Calculated properties

At the r2SCAN + a Boltzmann size-effect model level, half-Heusler MgNiBi (F-43m) ((111) top surface, current in that plane and perpendicular to [10-1], single crystal with fully diffuse surfaces) (remark: not checked against measurements; its bulk resistivity comes from a calculation that missed its lab check) shows a resistivity of a 5 nm wide square wire at 295 K of 31.5 μΩ·cm, a resistivity of a 10 nm wide square wire at 295 K of 20.5 μΩ·cm and a resistivity of a 20 nm wide square wire at 295 K of 15.0 μΩ·cm. According to LAK ΔSCF on r2SCAN geometries, an O atom (bonded to 1 Al at 1.87 Å and 3 Mo at 2.06 to 2.29 Å; 2.9 Å from the defect's centre; 1.4 Å outside the electrode's outer plane) at interstitial H (1.1 Å outside the electrode's outer plane) in a stack of a-Al2O3 between two Mo(110) contacts (6.2 extra O/nm²) (remark: atoms' shifts narrowly missed their lab check; one small model of the interface; the stack has a lower, rebuilt form; the shift's zero is unsure by a few tenths of an eV) has an O 1s binding energy shift with respect to the average in defect-free amorphous Al2O3 at 3–5.5 Å from the metal of -1.34 eV.